Calculated properties

* BiInSb2Te6 (Pm): SevenNet-0+D3(BJ) (machine-learned potential) formation energy -0.22 eV/atom
* Sr3CaZr4N8 (C2/m): r2SCAN-L (remark: doubtful: it includes the strain energy of another functional's geometry) formation energy -1.32 eV/atom
* HfZrGe2O8 (P-1): GGA-PBEsol formation energy -2.60 eV/atom
* Y3NiAl3Ge2 (P-62m): GAM formation energy -0.53 eV/atom
* YLu2Ni3In3 (Amm2): r²SCAN formation energy -0.55 eV/atom
* CaLaCuGa (F-43m): GGA-PBEsol formation energy -0.30 eV/atom
* TaNi5 (C2/m): OFR2 (remark: doubtful: it includes the strain energy of another functional's geometry) formation energy -0.23 eV/atom
* Au5Cu6Zn (Immm): vdW-DF2 (remark: doubtful: it includes the strain energy of another functional's geometry) formation energy 0.08 eV/atom
* Hf3TaS2Te5Se (Pm): HSE06+D3(BJ) formation energy -1.08 eV/atom
* TaO2 (P2_1/c): HSE formation energy -2.70 eV/atom
* MoWTl2O8 (Immm): r²SCAN formation energy -1.54 eV/atom
* MoGaO4 (I4_1md): optB88-vdW (remark: doubtful: it includes the strain energy of another functional's geometry) formation energy -2.02 eV/atom